Task: estimate the DFT-PBEsol result for trigonal Mg2SrP2 in P-3m1 (uniaxially strained by +0.8% along [0001]).
Answer: E_strained − E_unstrained 0.390 meV atom⁻¹ and axial stress under uniaxial loading (tensile positive) 0.718 GPa

Task: estimate the optB86b-vdW result for monoclinic Ba4PO in P2/m.
Answer: density of states within about 0.2 eV of the Fermi energy 0.940 states/eV per atom